When NaAg3Cl6 in Cmmm, #65 is calculated with HSE06 hybrid DFT, the computed band gap is 0.0 eV.
We ran HSE06 hybrid DFT on SrCaTi2N4 in P4mm, #99 and found that its computed band gap is 1.9 eV.
When Ba3As2O6 in P-1 is calculated with HSE06 hybrid DFT, the computed band gap is 4.6 eV.
When MgInCl3 in Pnma, #62 is calculated with HSE06 hybrid DFT, the computed band gap is 2.7 eV.
We ran HSE06 hybrid DFT on CoNb4Se8 in P6_3/mmc, #194 and found that its computed band gap is 0.0 eV.
We ran HSE06 hybrid DFT on SrWON2 in P1, #1 and found that its computed band gap is 1.4 eV.
We ran HSE06 hybrid DFT on Ba3P2O in Pbam and found that its computed band gap is 1.1 eV.
We ran r2SCAN meta-GGA on Sr4Ag9In13 in P-6m2, #187 and found that its computed band gap is 0.0 eV.
When Cs3Cr2Cl7 in I4/mmm, #139 is calculated with HSE06 hybrid DFT, the computed band gap is 0.6 eV.
When TaIrB in Pmma, #51 is calculated with r2SCAN meta-GGA, the computed band gap is 0.0 eV.
We ran r2SCAN+U on CuNi2Ti3(PO4)6 in P1 and found that its computed band gap is 2.4 eV.
We ran HSE06 hybrid DFT on CoP4O12 in P-1, #2 and found that its computed band gap is 2.3 eV.
When Rb2TiSi6O15 in Cc, #9 is calculated with r2SCAN meta-GGA, the computed band gap is 4.2 eV.
When KNaPb2As2 in P3m1, #156 is calculated with HSE06 hybrid DFT, the computed band gap is 0.6 eV.
When Ba8Al10O5(BO3)12 in P-1, #2 is calculated with r2SCAN meta-GGA, the computed band gap is 5.1 eV.
When Na3Rh2USe6 in C2/m, #12 is calculated with r2SCAN meta-GGA, the computed band gap is 0.0 eV.
When AgF in P21/m is calculated with HSE06 hybrid DFT, the computed band gap is 1.2 eV. Measurements on AgF (rocksalt, Fm-3m) find a band gap of 2.8 eV (indirect).
We ran HSE06 hybrid DFT on CeFe2GeO6 in C2/m, #12 and found that its computed band gap is 2.0 eV.
When KZn4(BO3)3 in P2/c, #13 is calculated with HSE06 hybrid DFT, the computed band gap is 4.8 eV.
When TaMnRu2 in Fm-3m, #225 is calculated with r2SCAN meta-GGA, the computed band gap is 0.0 eV.
When NiOTe in P4/nmm is calculated with r2SCAN meta-GGA, the computed band gap is 0.0 eV.
When Ag5Cl7 in P-1, #2 is calculated with HSE06 hybrid DFT, the computed band gap is 0.0 eV.
We ran r2SCAN+rVV10 on GeVTe3 in P-1 and found that its computed band gap is 0.0 eV.
When Cs2SiS3 in C2/m, #12 is calculated with HSE06 hybrid DFT, the computed band gap is 4.1 eV.